Computed values

Ba₃Zn₂Ga₃ (No. 63)
functional: r²SCAN
mean atomic volume: 28.7 Å³/atom